At the optB88-vdW//rev-vdW-DF2 level, SiHI2* on NbSi2(10-12) (Si-terminated) with 5.2 I per nm² pre-adsorbed (simulation cell of 1.53 nm² in the surface plane) (remark: the same calculation in rev-vdW-DF2 missed its lab check on clean surfaces; the surface itself rearranges; an adsorbed state may be short-lived) shows a change in adsorption energy relative to the clean surface (positive = weaker binding) of 0.54 eV. At the r2SCAN+rVV10//rev-vdW-DF2 level, CH3O adsorbed on Mo(321) precovered with 2.4 (Cp) per nm² (1.67 nm² cell) (remark: the same calculation in rev-vdW-DF2 missed its lab check on clean surfaces; the layer has a lower arrangement that the search missed; the clean surface's cell may differ in width) shows a change in adsorption energy relative to the clean surface (positive = weaker binding) of 0.38 eV. At the rev-vdW-DF2 level, H2O on Ru(10-15) with 2.4 Me-amd nm⁻² preadsorbed (1.69 nm² cell, Me-amd: N,N'-dimethylacetamidinate) (remark: this method missed its lab check on clean surfaces; the clean surface's cell may differ in width) shows a change in adsorption energy relative to the clean surface (positive = weaker binding) of 0.20 eV. At the RPBE//rev-vdW-DF2 level, Ta(CH3)3Cl2* on TaSi2(10-12) (Si-terminated) with 6.5 I per nm² pre-adsorbed (simulation cell of 1.53 nm² in the surface plane) (remark: the same calculation in rev-vdW-DF2 missed its lab check on clean surfaces; the surface itself rearranges; an adsorbed state may be short-lived; the search may have missed a lower arrangement of the layer; it binds differently on the clean surface) shows a change in adsorption energy relative to the clean surface (positive = weaker binding) of -0.59 eV.